We ran HSE06 hybrid DFT on the (100) surface of MnPd4Cu4 [I4/mmm] (7.9 Å film) and found that its net magnetic moment μ is 0.54 μB per atom. We ran r2SCAN meta-GGA on Rh2Ni3 [Immm] and found that its net magnetic moment μ is 0.91 μB per atom. We ran rev-vdW-DF2 on a film with its surfaces parallel to the (0001) planes of HfTa2Nb2 (approximately 10 Å thick, indexed in the ordered unit cell, with V on the outermost Ta sites) and found that its net magnetic moment μ is 0.28 μB per atom. We ran DFT (PBEsol) on a CsCl-type TmCd(110) slab [Pm-3m] (5.2 Å thin film) and found that its net magnetic moment μ is 0.58 μB per atom. When Fe3Pt2Ni5 [P4/mmm] is calculated with r2SCAN meta-GGA, the net magnetic moment μ is 1.33 μB per atom. We ran r2SCAN meta-GGA on a Fe2Co3Pt5(110) slab [P4/mmm] (3.8 Å thin film) and found that its net magnetic moment μ is 1.51 μB per atom. We ran r2SCAN meta-GGA on the (100) surface of Hf2TiGa2 [P4/mbm] (10.4 Å film) and found that its net magnetic moment μ is 0.47 μB per atom. We ran rVV10 on a CrRh4(110) slab [I4/m] (12.6 Å thin film) and found that its net magnetic moment μ is 0.23 μB per atom. We ran DFT-LDA on a film with its surfaces parallel to the (101) planes of Fe3Pt2Pd (film thickness ca. 10 Å, Miller indices {301} in the underlying tetragonal lattice, Ag substitution at the outermost Pt positions) and found that its net magnetic moment μ is 1.57 μB per atom. We ran DFT-LDA on CuPtF6 [R-3] and found that its net magnetic moment μ is 0.12 μB per atom. We ran HSE12 on a MnAl2Ge(001) slab [Cmcm] (15.7 Å thin film) and found that its net magnetic moment μ is 0.61 μB per atom. We ran DFT-LDA on Mg2MnCoNi4N2 [I4/mmm] (remark: not the ground state) and found that its net magnetic moment μ is 0.38 μB per atom. When a MnNi2Al3(110) slab [P4/mmm] (7.9 Å thin film) is calculated with DFT-LDA, the net magnetic moment μ is 0.46 μB per atom. We ran PBEsol+D3(BJ)-ATM on a U2N2Te(101) slab [I4/mmm] (7.3 Å thin film) and found that its net magnetic moment μ is 0.80 μB per atom. When the (010) surface of La2MnNiO6 [P21/c] (5.4 Å film) is calculated with HSEsol, the net magnetic moment μ is 0.50 μB per atom. When LaCo2SiN [Cmcm] is calculated with DFT (PBEsol), the net magnetic moment μ is 0.15 μB per atom. When L21 CrRu2Sn is calculated with r2SCAN meta-GGA (remark: not the ground state), the net magnetic moment μ is 0.52 μB per atom. We ran r2SCAN+rVV10 on a Ni5O8(100) slab [C2/m] (4.5 Å thin film) (remark: not the ground state) and found that its net magnetic moment μ is 0.31 μB per atom. When a Mn2FeGa(110) slab [Fm-3m] (6.1 Å thin film) is calculated with DFT (PBEsol), the net magnetic moment μ is 2.00 μB per atom. We ran r2SCAN meta-GGA on the (110) surface of CoPt3 [P4/mmm] (3.8 Å film) and found that its net magnetic moment μ is 0.88 μB per atom. We ran r2SCAN+rVV10 on an IrCo2Al(110) slab [P4/mmm] (3.7 Å thin film) and found that its net magnetic moment μ is 1.15 μB per atom. When the (110) surface of NpSb2 [Cmce] (8.6 Å film) is calculated with DFT (PBEsol), the net magnetic moment μ is 1.35 μB per atom. We ran r2SCAN meta-GGA on an YMnSiN(100) slab [P4/nmm] (3.6 Å thin film) and found that its net magnetic moment μ is 0.50 μB per atom. When a sheet of NbCrS5 [P21/m] (1 layer) is calculated with HSE06 hybrid DFT, the net magnetic moment μ is 0.40 μB per atom.